Within OFR2, TaNbRh₂Pt₂Zn₂ (C222, orthorhombic) is found to have a density of electronic states g(E) within roughly 0.2 eV on either side of the Fermi level of 0.355 states/eV per atom.